Simulation summary

Compound & Symmetry & Case & Method & Volume in RPBE [Å³ per atom] & Formation energy in RPBE [eV per atom] \\
\hline
Zr2N2Te & I4/mmm & compare: structure & RPBE & 18.04 & -1.216 \\